| formula | space group | system | functional | remark | d(Co–Fe) of the most stretched bond at tensile strain ε = 20% [Å] | d(Co–Fe) of the most stretched bond at tensile strain ε = 22.5% [Å] | d(Co–Fe) of the most stretched bond at tensile strain ε = 25% [Å] | d(Co–Fe) of the most stretched bond at tensile strain ε = 27.5% [Å] | d(Co–Fe) of the most stretched bond at tensile strain ε = 30% [Å] | d(Co–Fe) of the most stretched bond at tensile strain ε = 32.5% [Å] |
|---|---|---|---|---|---|---|---|---|---|---|
| intermetallic CoFe | Pm-3m, #221 | in tension along [111], other stresses relaxed | DFT-PBEsol | past the first instability in PBEsol | 2.912 | 2.972 | 3.033 | 3.094 | 3.154 | 3.215 |